Calculated properties

Within r2SCAN+rVV10, KAgTiBr6 in #163 is found to have a heat of formation of -1.2 eV atom⁻¹.

Within DFT-r2SCAN, Mn2FeC in #14 is found to have a Mn 3d projected DOS at the Fermi level (states/eV per Mn atom) of 0.53, a Fe 3d projected DOS at the Fermi level (states/eV per Fe atom) of 0.61 and a C 2p projected DOS at the Fermi level (states/eV per C atom) of 0.13.

Ge3AsTe6 in #11 was studied in r2SCAN+rVV10, where its As 4p orbital occupancy per atom equals 3.2, its DOS-weighted average of E − EF over occupied As 4p states equals -3.75 eV, its Te 5s orbital occupancy per atom equals 1.8, its DOS-weighted average of E − EF over occupied Te 5s states equals -11.29 eV, its Te 5p orbital occupancy per atom equals 4.0 and its DOS-weighted average of E − EF over occupied Te 5p states equals -2.93 eV.

V4MnFe3 in #123 was studied in DFT-r2SCAN, where its average interband ε₂ between 800 and 2500 nm equals 35.

Within r2SCAN+rVV10, CaEu2AsBr3 in #123 is found to have a mean atomic volume of 31 Å³ per atom.

RbLiCoO3 in #63 was studied in r2SCAN+U, where its Li quadrupolar coupling magnitude equals 0.047 MHz, its highest zero-field quadrupole resonance frequency of the Li nuclei equals 0.025 MHz, its electric field gradient Vzz at Co equals 6.33 ×10²¹ V/m², its η of the EFG at Co equals 0.14, its Co quadrupolar coupling magnitude equals 64.3 MHz and its highest zero-field quadrupole resonance frequency of the Co nuclei equals 13.7 MHz.

RbAgHfS3 in #11 was studied in DFT-r2SCAN, where its m*h,b equals 0.48 m_e and its mh* along [101] equals 1.4 m_e.

Within DFT-r2SCAN, ordered Ca2In0.5Ga0.5 in #15 is found to have a mean net atomic charge of Ca from Bader analysis of 1.24 e, a mean net atomic charge of In from Bader analysis of -2.93 e and a mean net atomic charge of Ga from Bader analysis of -2.01 e.

NaY2SbO6 in #146 was studied in DFT-r2SCAN, where its minimum antimony–oxygen bond distance d_min equals 1.99 angstrom, its minimum yttrium–oxygen bond distance d_min equals 2.20 angstrom and its minimum sodium–oxygen bond distance d_min equals 2.27 angstrom.

Within r2SCAN+rVV10, Rb2OsO2Cl4 in I4/mmm is found to have a theoretical band gap Eg of 1.9 eV.

Hf2ZnAl5 in #55 was studied in DFT-r2SCAN, where its reflectivity for light of wavelength 450 nm equals 54 %, its reflectivity for light of wavelength 550 nm equals 50 %, its reflectivity for light of wavelength 633 nm equals 44 % and its reflectivity for light of wavelength 650 nm equals 43 %.

Within DFT-r2SCAN, YNbCo2Sb2 in #31 is found to have a me* (DOS) of 2.7 m_e, an effective density of states in the conduction band at 300 K of 1.1e+20 cm^-3, an energy separation to the next conduction band of 0.00 eV, a hole effective mass of 2.4 m_e, a m*_DOS,h of 4.6 m_e and an effective density of states for holes at T = 300 K of 2.4e+20 cm^-3.